Computed values

α-TiNBr (Pmmn) (wavelength: 850, thickness: 1500, diameter: 30, bias: 3, gap: HSE06, bands: hse06, shift: -0.3) was studied in HSE06, with r²SCAN's spin-orbit correction and a shift set by hand (remark: with an input set by hand), where its calculated photodiode E<sub>g</sub> equals 1.30 eV.
Zr<sub>3</sub>Ti<sub>2</sub>NbO (#227) was studied in DFT-r2SCAN, where its E<sub>form</sub> equals -0.8 eV atom⁻¹.